InSc2BN4 [Cm] (under biaxial strain of -1.5% in the (010) plane) was studied in GGA-PBEsol, where its volume equals 12 Å³ per atom.

Within PBE+U, LiFe3F7 [C2/c] is found to have a formation energy of -2.6 eV per atom.